Computed values

BaMoO₄ (space group C2/c), arsenic substitutional on molybdenum (As_Mo), 1 in every 4 substituted / r2SCAN (remark: doubtful) / substitution energy: 5.40 eV
(112̄0)-oriented SrZn₂P₂ surface (space group P3̄m1), 8.1 Å thick layer / PBEsol / E_vac − E_CBM: 2.71 eV